Computed values

Within PBE0-D3(BJ)//ωB97X-D3(BJ), the homogeneous gas reaction in which MoF$_{5}$ and Al(CH$_{3}$)$_{2}$Cl swap ligands to yield MoClF$_{4}$ and Al(CH$_{3}$)$_{2}$F (remark: not checked against measurements) is found to have a reaction enthalpy at 298 K of -25.6 kJ/mol.
Within ωB97M-V//ωB97X-D3(BJ), the addition MoO$_{2}$Cl$_{2}$(g) + SiH$_{2}$Cl$_{2}$(g) → MoO(SiH$_{2}$ClO)Cl$_{3}$(g) (remark: not checked against measurements) is found to have a reaction enthalpy at 298 K of -14.1 kJ/mol, a Gibbs energy of reaction at 100 °C and 1 bar of 49.2 kJ/mol, a Gibbs energy of reaction at 200 °C and 1 bar of 67.2 kJ/mol, a Gibbs energy of reaction at 300 °C and 1 bar of 85.2 kJ/mol and a Gibbs energy of reaction at 400 °C and 1 bar of 103.1 kJ/mol.
the gas-phase addition Ta((CH3)3CN)(N(CH3)2)3 + BH3 → TaH(BH2NC(CH3)3)(N(CH3)2)3 was studied in ωB97M-V//ωB97X-D3(BJ) (remark: not checked against measurements), where its reaction enthalpy at 298 K equals -134.7 kJ/mol, its Gibbs energy of reaction at 100 °C and 1 bar equals -69.8 kJ/mol, its Gibbs energy of reaction at 200 °C and 1 bar equals -52.9 kJ/mol, its Gibbs energy of reaction at 300 °C and 1 bar equals -36.2 kJ/mol and its Gibbs energy of reaction at 400 °C and 1 bar equals -19.7 kJ/mol.
the gas-phase oxidative addition NbCp(CO)3 + NH3 → NbH(NH2)Cp(CO)3 was studied in PW6B95-D3(BJ)//ωB97X-D3(BJ) (remark: the same calculation in ωB97M-V missed its lab check on transition metals' reaction enthalpies), where its reaction enthalpy at 298 K equals -29.6 kJ/mol.